Simulation summary

An In atom (bonded to 5 O; 3.87 Å from the defect) at an O vacancy holding one H (charge -1; as H on metal; the missing O was bonded to 1 In, 1 Ga and 1 Zn; nearest metals Zn at 1.6 Å, Ga at 2.0 Å, In at 2.5 Å, Ga at 3.2 Å and Zn at 3.7 Å) in amorphous InGaZnO4 with a low mass density of 4.75 g cm⁻³ was studied in r2SCAN meta-GGA (remark: such values missed their lab check, which had only other elements; a learned potential made the glass; metals trap two of the electrons, and in HSE06 such forms are almost never as stable as charge +1), where its ¹¹⁵In nuclear quadrupole coupling constant (C_Q) equals -203 MHz and its EFG asymmetry parameter η equals 0.84.
Within ωB97M-V/SMD//B3LYP-D4, the breaking of the Si-O bond in a cluster model of SiO2, SiF3-OSi(OH)3, on reaction with HF in the aqueous phase (3 additional explicit water molecules, 1 M etchant, associative mechanism) (remark: this method missed its lab check; the change with temperature is unreliable) is found to have a ΔG‡ at 80 °C (maximum rise in G from the reactants or any prior minimum) of 34.9 kJ/mol and a log10(k_Eyring/s⁻¹) per bond at 80 °C with 1 mol/L etchant of 7.7.
zinc blende Al0.83Sc0.17N with Lu on 16.7% of the cation sites (stress-free, one quasi-random Al32Sc8Lu8N48 cell) was studied in DFT-LDA (remark: not checked against measurements), where its energy referenced to the wurtzite polymorph equals 102.6 meV per formula unit.
The reaction HBr(g) → Br(surface) + 1/2 H2(g) on Br adsorbed on clean Mo(110), coverage 4.8 nm⁻² (0.84 nm² slab cell) was studied in rev-vdW-DF2//r²SCAN+rVV10 (remark: r2SCAN+rVV10 missed its lab check), where its mean differential reaction energy over the range from zero to this coverage equals -2.38 eV.